DFT results

We ran PBEsol on HSE06 geometries on a vacancy of N in β-Si3N4 [P63/m] (charge 0, spin 1/2, on the N site with 3 Si at a mean 1.73 Å, about Cs symmetry, nucleus: N with 3 Si at 1.72 to 1.75 Å, 4.59 Å from the atom with the most spin) and found that its ¹⁴N isotropic hyperfine coupling constant is 18.8 MHz, its dipolar hyperfine coupling T of ¹⁴N (A∥ = A_iso + 2T) is 2.82 MHz, its ¹⁴N NQCC is -2.07 MHz and its N↑ − N↓ in the atom's Voronoi cell is 0.059 electrons.

We ran DFT-r2SCAN on brittle cleavage along a (10-10) sheet of Sc solutes occupying Al lattice sites in aluminium nitride [P63mc, #186] (B4 structure, planar density of scandium atoms 1.62/nm², equivalent to 1 in 4 primitive cells of the plane, zero net cell charge, atomic layers 1.79 Å apart at the cleavage plane, each half ending in Al and N) (remark: not checked against measurements) and found that its W_sep(with Sc) − W_sep(pure) per Sc atom for rigid cleavage is -0.92 eV, its peak tensile stress in unrelaxed cleavage is 42.5 GPa and its peak traction change Δσ_max/σ_max,0 relative to the pure crystal is -4.7 %.

When a nearest-neighbor Li_Ga–Li_i pair in gallium(III) nitride (charge state -1, Cs symmetry) is calculated with HSE06 at r²SCAN's lattice (remark: further local modes may be missing), the 2nd-shortest Li-N bond distance at the defect site is 1.895 Å and the d_min(Li–N) at the defect is 1.845 Å.

We ran DFT-r2SCAN on a Zn atom (neighbours O at 1.92, 1.93, 1.96 and 1.97 Å; nearest metal Zn at 2.79 Å; 3.03 Å from the defect) at interstitial H (charge 0; as H on metal; nearest metals Zn at 1.7 Å, Zn at 1.8 Å, Zn at 2.1 Å, Zn at 3.0 Å and Zn at 3.1 Å) in amorphous In-Zn-O with In:Zn = 1:5 (remark: a learned potential made the glass; the structure isn't a minimum in HSE06; the isotropic part lacks core polarization; this form is never the stable one in HSE06) and found that its A_iso(⁶⁷Zn) is -8.5 MHz, its zinc-67 principal hyperfine parameter A of smallest magnitude is -5.8 MHz, its principal ⁶⁷Zn hyperfine coupling constant of intermediate magnitude is -9.3 MHz and its principal ⁶⁷Zn HFCC (largest in magnitude) is -10.3 MHz.

When the reaction O-[C6H15Si]* + MoCl5 → O-MoCl4* + [C6H15Si]Cl at a full inhibitor layer of (tert-butyl)(dimethylamino)dimethylsilane (bound by SiMe2(tBu)(NMe2) + H* → SiC6H15* + C2H7N; 2.1 per nm²), less one molecule per cell, on amorphous SiO2 with 4.1 OH per nm² (1.45 nm² cell, gas at 10 Pa) is calculated with transition-state theory on r²SCAN+rVV10 (remark: not checked against measurements; one patch of a glass that a learned potential made; the slab has a lower form; with estimated vibrations), the log10 of the site-normalised net rate (s⁻¹) at 250 °C, parallel reactions not considered is -11.4, the log10 of the site-normalised net rate (s⁻¹) at 400 °C, parallel reactions not considered is -9.1 and the log10 of the site-normalised net rate (s⁻¹) at 550 °C, parallel reactions not considered is -7.5.

We ran r²SCAN+rVV10 on rescaled r²SCAN geometries on one Cl atom captured by the Al monovacancy in ruthenium monoaluminide [Pm-3m, #221] (Cl coordination: 8 Ru + 6 Al) (remark: not checked against measurements; the lone vacancy reconstructs, with one Ru atom moved from its own site to a site of Al) and found that its interstitial Cl–vacancy binding energy without zero-point correction (positive = attractive) is 4.35 eV and its Cl–vacancy binding energy (relative to interstitial Cl, positive for attraction, with r2SCAN ZPE correction) is 4.40 eV.

When an O atom (bonded to 3 In and 1 Ga; 2.93 Å from the defect) at an O vacancy holding one H (charge -1; as H on metal; the missing O was bonded to 2 In and 1 Ga; nearest metals Zn at 1.7 Å, In at 2.0 Å, In at 2.5 Å, Zn at 3.0 Å and Ga at 3.5 Å) in amorphous InGaZnO4 (cooled at 270 K/ps) is calculated with DFT-r2SCAN (remark: such values missed their lab check; a learned potential made the glass; it may ionize in a larger cell; metals trap two of the electrons, and in HSE06 such forms are almost never as stable as charge +1), the C_Q(¹⁷O) is -1.55 MHz and the asymmetry η_Q of the quadrupole coupling tensor is 0.76.

When the gas-phase ion-pair formation e⁻ + SnMe3(OH) → SnMe2(OH)⁺ + CH3⁻ + e⁻ is calculated with B2GP-PLYP-D3(BJ)//ωB97X-D3(BJ) (remark: not checked against measurements), the thermochemical reaction threshold ΔE(0 K) is 9.50 eV.